Computed values

O5 Ru1 W1 (space group Amm2, #38) was studied in PET-OMat-S (machine-learned potential), where its lowest optical phonon at the zone centre (negative if imaginary) equals 99.36 cm⁻¹. Within DFT (PBEsol), RbGaTe2 (space group P63/mmc) is found to have a lowest optical phonon at the zone centre (negative if imaginary) of 25.87 cm⁻¹. Within WC, cubic strontium zirconate is found to have a lowest optical phonon at the zone centre (negative if imaginary) of -57.71 cm⁻¹. B2 YZn (under biaxial strain of +2% in the (111) plane) was studied in DFT (PBE), where its lowest optical phonon at the zone centre (negative if imaginary) equals 136.6 cm⁻¹. Within EAM (force field), Ag1 Al2 Ti1 (space group P4/mmm, #123) (under an applied pressure of 6 GPa) (remark: doubtful: it relaxed to a cell whose proportions differ from the given one's by over 8%) is found to have a lowest optical phonon at the zone centre (negative if imaginary) of 137.0 cm⁻¹. Al2 O5 Zr1 (space group Cmcm, #63) was studied in MACE-MPA-0 (machine-learned potential), where its lowest optical phonon at the zone centre (negative if imaginary) equals -65.87 cm⁻¹. Within PET-OMat-S (machine-learned potential), Ga1 In1 Se4 Tl2 (space group P2/m, #10) is found to have a lowest optical phonon at the zone centre (negative if imaginary) of 23.82 cm⁻¹. ordered MgS0.5Se0.5 (space group P4/mmm, #123) (uniaxial strain ∥ [110]: +1.5%) was studied in MACE-MPA-0 (machine-learned potential), where its lowest optical phonon at the zone centre (negative if imaginary) equals 79.02 cm⁻¹. thortveitite-type In2Ge2O7 (space group C2/m) (+0.5% uniaxial strain along [001]) was studied in PET-OMat-S (machine-learned potential), where its lowest optical phonon at the zone centre (negative if imaginary) equals 24.21 cm⁻¹. Within WC, a freestanding sheet of Hf1 S1 Te1 is found to have a lowest optical phonon at the zone centre (negative if imaginary) of 93.82 cm⁻¹. Within GFN1-xTB (tight binding), ordered Si0.5Ge0.5 (space group Imm2, #44) is found to have a lowest optical phonon at the zone centre (negative if imaginary) of 81.54 cm⁻¹. Within SevenNet-0 (machine-learned potential), In1 N7 Sc6 (space group R-3m, #166) is found to have a lowest optical phonon at the zone centre (negative if imaginary) of 69.32 cm⁻¹. Within MACE-MPA-0+D3(BJ) (machine-learned potential), wurtzite GaN (space group P63mc) (-3% biaxial strain in the (11-20) plane) is found to have a lowest optical phonon at the zone centre (negative if imaginary) of 130.6 cm⁻¹. Within PET-OMat-S (machine-learned potential), Al3 As5 Ga3 Sb1 (space group P3m1, #156) (under biaxial strain of +2% in the (0001) plane) is found to have a lowest optical phonon at the zone centre (negative if imaginary) of 37.30 cm⁻¹. Cl6 K1 Li1 W1 (space group F-43m, #216) was studied in SevenNet-0 (machine-learned potential), where its lowest optical phonon at the zone centre (negative if imaginary) equals -154.0 cm⁻¹. Al2 Ni1 Rh1 (space group P4/mmm, #123) (uniaxial strain ∥ [001]: +1.2%) was studied in MACE-MPA-0 (machine-learned potential), where its lowest optical phonon at the zone centre (negative if imaginary) equals 127.0 cm⁻¹. NiSi (space group Pmmn) (+1.2% biaxial strain in the (010) plane) was studied in SevenNet-0 (machine-learned potential) (remark: doubtful: it relaxed to a cell whose proportions differ from the given one's by over 8%), where its lowest optical phonon at the zone centre (negative if imaginary) equals 153.5 cm⁻¹. C11b Hf2Cu (fixed Hf2Pd cell) was studied in PET-OMat-S (machine-learned potential), where its lowest optical phonon at the zone centre (negative if imaginary) equals 103.7 cm⁻¹. Within DFT (PBEsol), Al1 As2 In2 Sb1 (space group P3m1, #156) (under biaxial strain of +1.6% in the (0001) plane, other dimensions fixed) is found to have a lowest optical phonon at the zone centre (negative if imaginary) of 31.54 cm⁻¹. C1 Cr2 Hf1 N2 (space group P3m1, #156) was studied in SevenNet-l3i5 (machine-learned potential), where its lowest optical phonon at the zone centre (negative if imaginary) equals -175.7 cm⁻¹. beta-lithium orthovanadate was studied in DFT (PBE), where its lowest optical phonon at the zone centre (negative if imaginary) equals 142.4 cm⁻¹, its mean electronic relative permittivity equals 3.179 and its long-wavelength refractive index (mean over directions) equals 1.783. Within GFN1-xTB (tight binding), S8 Ta1 W3 (space group Pmm2, #25) is found to have a lowest optical phonon at the zone centre (negative if imaginary) of 20.93 cm⁻¹. Within PET-OMat-S (machine-learned potential), Al1 As3 Mn2 (space group P-6m2, #187) is found to have a lowest optical phonon at the zone centre (negative if imaginary) of 77.08 cm⁻¹. B4 In1 Sb5 (space group R3m, #160) was studied in MACE-MPA-0 (machine-learned potential), where its lowest optical phonon at the zone centre (negative if imaginary) equals 31.47 cm⁻¹.